First-principles data

PBE predicts that KLiIr4B4 in P4/mmm has a cell volume per atom of 15.0 Å3/atom.

r²SCAN predicts that NpPd2Si2 in I4/mmm has a cell volume per atom of 17.4 Å3/atom.